First-principles data

crystal & system & method & remark & result \\
\hline
antiparallel bilayer of WSi2N4 on MoSi2N4 midway between AbBcBbA BaAcAaB and AbBcBbA CbBaBbC stacking & stacking listed bottom to top, anions in uppercase, layers strained to a common in-plane lattice constant & HSE06-D3(BJ) on r2SCAN+rVV10 geometries & not checked against measurements; sensitive to the layer spacing, which this method didn't relax & energy relative to AbBcBbA BaAcAaB stacking 48.37 meV per unit cell \\
an antiparallel bilayer of WSi2N4 in AbBcBbA CbBaBbC stacking & sites lettered from the bottom, anions in capitals & optB86b-vdW & not checked against measurements; sensitive to the choice of valence shells & energy relative to AbBcBbA BaAcAaB stacking 38.99 meV per unit cell; interlayer spacing between the facing atomic planes 3.115 Å \\
antiparallel bilayer of MoSi2N4 in AbBcBbA CbBaBbC stacking & anion positions in capital letters, lowest atomic plane first & rev-vdW-DF2 & not checked against measurements; sensitive to the choice of valence shells & energy relative to AbBcBbA BaAcAaB stacking 37.97 meV per unit cell; interlayer spacing between the facing atomic planes 3.119 Å \\